{"formula": "Ag3In2BiO6", "sg": "C2/m", "xc": "hybrid DFT (HSE06)", "remark": "doubtful: it includes the strain energy of another functional's geometry", "ΔE_mix vs. R-3m AgInO2 and R-3m AgBiO2 [meV per atom]": -3.309}